{"formula": "GaAlTe3 (gallium aluminum telluride)", "sg": "#8", "xc": "DFT (PBEsol)", "average distance from the Te site to the atoms in its nearest-neighbour shell [Å]": 2.751}
{"formula": "intermetallic AgZn", "sg": "#166", "xc": "rSCAN", "remark": "doubtful", "average v_F [10⁵ m/s]": 12.64}
{"formula": "ordered W0.5Mo0.5Se2", "sg": "#187", "case": "+1.5% equibiaxial strain in (0001), other strain components zero", "xc": "PBE+D3(BJ)", "nearest-neighbor distance averaged over all atoms [Å]": 2.542, "minimum distance from Se to its nearest neighbors [Å]": 2.539, "distance from selenium to the furthest atom in its first coordination sphere [Å]": 2.546}
{"formula": "Ba2TiSnO6 (barium titanium tin oxide)", "sg": "#123", "case": "(001)-plane biaxial strain: +0.8%", "xc": "DFT (PBEsol)", "strain energy per atom [meV/atom]": 1.562, "average in-plane normal stress (+ tensile, − compressive) [GPa]": 2.572}